DFT results

Compound & Symmetry & System & Theory & Remark & Result \\
\hline
Y4Ir4Ga & C2/m & neutral Ga-on-Ir antisite (9-fold site), 27-atom cell & BEEF-vdW & - & electronic density of states near the Fermi level (within about 0.4 eV) 0.643 states/eV per atom \\
K$_{2}$Na$_{2}$O$_{4}$Th & C2/m & - & r2SCAN & - & electron effective mass 0.63 mₑ \\
Ni$_{4}$RhTa & F$\bar{4}$3m & - & optB88-vdW & - & atomic volume 12 A^3/atom \\
BaPt$_{2}$Sb$_{2}$ & C2/m & - & r2SCAN & - & minimum atomic pair distance r$_{min}$ 2.708 Å \\
Ni$_{3}$PtSi$_{4}$Y$_{2}$ & P$\bar{4}$m2 & - & SG4 & - & electronic density of states near the Fermi level (within about 0.4 eV) 0.475 states/eV per atom \\
4H-Ag & P63/mmc & (10-11) surface, 4.2 Å film & r2SCAN & - & electronic density of states near the Fermi level (within about 0.2 eV) 0.283 states/eV per atom \\
Co$_{2}$Ni$_{2}$Pt & R$\bar{3}$m & (10$\bar{1}$1) slab, 4.4 Å film & r²SCAN+rVV10 & - & WF 4.8 eV \\
Ga6PAs5 & Pmm2 & Fe substituting for Ga (site 1 of 4), 1 in 24 & PBEsol & doubtful: the moment doesn't fit the electron count, so bands are partly filled on this k-mesh & total magnetic moment per cell 4.327 Bohr magnetons; largest atomic spin magnetic moment 3.021 Bohr magnetons \\
Cu$_{2}$S$_{3}$Si & Cmc2$_{1}$ & (110) slab, 10.9 Å film & PET-OMAD-S (machine-learned potential) & - & surface formation energy 0.4 J/m² \\
Al$_{3}$PdSr & I4mm & (100) slab, 8.7 Å film & mBEEF & - & WF 3.8 eV \\
BaAgF6 & C2/m & (010) surface, 11.5 Å film & LDA & doubtful & surface formation energy 0.4 J/m² \\
CsSrCl$_{3}$ (cesium strontium chloride) & P4/mbm & Cl-site Se (2-fold site), 1 in 18 & PBEsol & - & total magnetic moment per cell 1 Bohr magnetons; largest atomic spin magnetic moment 0.710 Bohr magnetons \\
Ag$_{2}$GeHgSSe$_{3}$ & Cm & Ge-site Bi, 1 in 4 & HSE06 & - & computed largest eigenvalue gap in the neighborhood of the Fermi level 0.463 eV; computed HOMO-LUMO energy gap ΔE$_{HL}$ 0.000 eV \\
As$_{2}$LiNa$_{5}$ & C2/m & - & PBEsol & - & atomic volume 24 A^3/atom \\
CrAs$_{2}$ (chromium diarsenide) & Cmc2$_{1}$ & (010) slab, 11.3 Å film & BLYP+U & - & computed energy band gap 0.0 eV \\
BiPSr$_{2}$Zn & P$\bar{1}$ & Bi-site Sb, 1 in 6 & B1WC & doubtful: the step to a band edge, which was taken from another method's bands, may not hold here & computed largest eigenvalue gap in the neighborhood of the Fermi level 0.817 eV; computed HOMO-LUMO energy gap ΔE$_{HL}$ 0.817 eV \\